First-principles data

Compound	Space group	System	Functional	Calculated band gap Eg [eV]
YScC3N6	Cm	-	DFT (r2SCAN)	2.37
BaSr2Si3O9	R3m	-	hybrid DFT (HSE06)	6.11
(001)-oriented RhPt2 surface	I4_1/amd	t_film = 11.6 Å	hybrid DFT (HSE06)	0.00
(110)-oriented B2 VTc surface	-	t_film = 4.2 Å	v2-sregTM	0.00
(100)-oriented In2GaP2As surface	I-4m2	t_film = 8.2 Å	hybrid DFT (HSE06)	1.68
(110)-oriented AgZnTe2 surface	I-42d	t_film = 8.8 Å	DFT (r2SCAN)	0.00
(110)-oriented ScZrZn2 surface	Fm-3m	t_film = 4.7 Å	HSE12s+SOC	0.00
Al6N5As	P31m	-	hybrid DFT (HSE06)	3.98
(110)-oriented InNiSb surface	F-43m	t_film = 6.6 Å	hybrid DFT (HSE06)	0.00
Co2WSi2	I4/mmm	(100) surface, 5.3 Å film	DFT (r2SCAN)	0.00
Rb2ScAgF6	R-3	-	r2SCANh	4.77
(11-20)-oriented RbGaPH surface	P3m1	t_film = 5.9 Å	DFT (r2SCAN)	1.55